Calculated properties

Q: What does GFN1-xTB (tight binding) give for 3R-molybdenum(IV) selenide (R3m) (-3% uniaxial strain along [11-20], other dimensions held) (remark: doubtful: it relaxed to a cell whose proportions differ from the given one's by over 8%)?
A: The theoretical minimum direct band gap is 1.344 eV.
When unstrained MoSe2 (2H, P63/mmc) is measured, the smallest direct gap is 1.6 eV.

Q: What does r2SCAN+D3(BJ) give for GaSeF (C2/m)?
A: The D_calc is 4.815 g/cm^3, the lattice parameter b is 3.763 Å, the unit-cell edge length c is 5.343 Å and the interaxial angle β in the conventional cell is 113.8 degrees.

Q: What does vdW-DF3-opt1 give for LiPbN (lithium lead nitride) (P6_3mc)?
A: The average volume per atom is 17 A^3/atom.

Task: estimate the N12-SX result for Ga2PAs (R-3m).
Answer: theoretical minimum direct band gap 1.854 eV
In experiments on GaP0.5As0.5 (alloy, F-43m), the smallest direct gap is 2.04 eV (polycrystal, 1e+17 carriers per cm³, 300 K, electroreflectance).